DFT results

Ca2H9LiNi3 [P-3m1] by GGA-PBEsol -> phonon-limited resistivity at 300 K along the best direction 3.58 μΩ cm, ratio of the highest to the lowest resistivity by direction 1.06, phonon-limited resistivity at 77 K by Ziman's formula 0.20 μΩ cm, rise of the phonon-limited resistivity with temperature at 300 K 0.686 % per K, Drude lifetime of the electrons at 300 K 46.7 fs, plasma energy in PBEsol 5.31 eV